Q: What does DFT (r2SCAN) give for tetragonal Co$_{2}$TaB$_{2}$ (I4/mmm, no. 139) (-2.25% biaxial strain in the (110) plane)?
A: The strain normal to the (110) plane is 1.242 %.

Task: estimate the PET-OMAD-S (machine-learned potential) result for monoclinic SnHgCu$_{2}$Se$_{3}$Te (Cm, no. 8).
Answer: lowest optical phonon at the zone centre (negative if imaginary) 32.61 cm⁻¹

Q: What does DFT (r2SCAN) give for hexagonal FeMn (P-6m2, no. 187)?
A: The elastic constant C13 is 172.6 GPa, the elastic constant C33 is 621.9 GPa, the elastic constant C44 is 174.7 GPa, the Poisson's ratio (Hill average) is 0.271, the longitudinal speed of sound in a polycrystal is 7.745 km/s and the transverse speed of sound in a polycrystal is 4.342 km/s.

Task: estimate the DFT (r2SCAN) result for tetragonal ScCuSiTe$_{4}$ (I-4, no. 82).
Answer: computed smallest direct gap 1.347 eV

Q: What does vdW-DF2 give for orthorhombic ZnAgCl$_{3}$ (Cmc2$_{1}$, no. 36)?
A: The mean electron effective mass is 0.36 m_e.

Task: estimate the HISS result for tetragonal CuPt$_{2}$Hf (I4/mmm, no. 139).
Answer: volume 15.4 Å³/atom

Q: What does DFT-PBEsol give for orthorhombic Al$_{2}$GaAs$_{2}$Sb (Imm2, no. 44) (+3.6% biaxial strain in the (010) plane) (remark: without LO-TO splitting)?
A: The highest zone-center phonon frequency is 329 cm-1.

Q: What does DFT-PBEsol give for tetragonal AlGa$_{3}$In$_{2}$P$_{6}$ (P-4m2, no. 115)?
A: The formation energy is -0.35 eV/atom.

Q: What does PET-OMat-S (machine-learned potential) give for rhombohedral Zr$_{6}$CN$_{5}$ (R32, no. 155)?
A: The formation energy is -1.22 eV/atom.

Q: What does DFT (LDA) give for monoclinic TiZrTe$_{4}$ (P2/m, no. 10) (+2.4% biaxial strain in the (100) plane, other dimensions held)?
A: The density of states within about 0.2 eV of the Fermi level is 0.358 states/eV per atom, the energy relative to the unstrained cell is 10.16 meV/atom and the mean in-plane stress, positive in tension is 2.444 GPa.

In the lab, ZnS (zincblende, F-43m) shows a band gap of 3.54 eV (300 K, direct).
Q: What does DFT (r2SCAN) give for rhombohedral ZnS (R3m, no. 160)?
A: The computed smallest direct gap is 2.738 eV.

Task: estimate the r²SCAN+rVV10 result for trigonal Sn$_{4}$Se$_{5}$Te$_{3}$ (P3m1, no. 156).
Answer: density 6.398 g/cm³, mean distance to the nearest neighbour 2.890 Å, lattice constant a 3.947 Å, lattice constant c 24.09 Å and mean distance from the Sn site to its 6 nearest neighbours 2.914 Å

Q: What does DFT (r2SCAN) give for MoPt2-type Pt$_{2}$V?
A: The density of states within about 0.2 eV of the Fermi level is 0.652 states/eV per atom and the mean Fermi velocity is 4.886 10⁵ m/s.

Q: What does DFT-PBEsol give for monoclinic Zn$_{2}$Ge$_{2}$P$_{3}$Sb (C2, no. 5) (-1.2% uniaxial strain along [010])?
A: The lowest optical phonon at the zone centre (negative if imaginary) is 73.42 cm⁻¹.

Q: What does MEAM (force field) give for hexagonal Rh (P6$_{3}$/mmc, no. 194) (+2% biaxial strain in the (0001) plane)?
A: The energy relative to the unstrained cell is 19.06 meV/atom and the mean in-plane stress, positive in tension is 10.58 GPa.

Q: What does SevenNet-l3i5 (machine-learned potential) give for tetragonal Mn$_{2}$GeSiAs$_{4}$ (I-4, no. 82) (remark: not the ground state)?
A: The volume is 23.7 Å³/atom.

Q: What does hybrid DFT (HSE06) give for SnCN2 (P63/mmc) (remark: doubtful)?
A: The computed smallest direct gap is 2.221 eV.

Task: estimate the GW (G₀W₀@r²SCAN) result for tetragonal InHCl (I4/mmm, no. 139) (at 2 GPa).
Answer: computed smallest direct gap 4.253 eV

Q: What does rev-vdW-DF2 give for rhombohedral Zn$_{3}$Mg$_{2}$STe$_{4}$ (R3m, no. 160) (+1% biaxial strain in the (11-20) plane)?
A: The computed band gap is 0.95 eV.

Q: What does DFT-PBEsol give for cubic GaRhRuHf (F-43m, no. 216) (+4.5% biaxial strain in the (001) plane)?
A: The volume is 15.8 Å³/atom.

Q: What does DFT (r2SCAN) give for NbW2S4 (C2/m)?
A: The formation energy is -0.75 eV/atom.

Task: estimate the DFT-PBEsol result for NbHf5C6 (P-3m1) (remark: without LO-TO splitting).
Answer: highest zone-center phonon frequency 702 cm-1

Task: estimate the PET-MAD-S 1.6 (machine-learned potential) result for monoclinic Ca$_{2}$SeS$_{2}$ (C2/m, no. 12).
Answer: volume 24.0 Å³/atom

Q: What does hybrid DFT (HSE06) give for orthorhombic Hf$_{4}$CN$_{3}$ (Amm2, no. 38)?
A: The volume is 12.2 Å³/atom.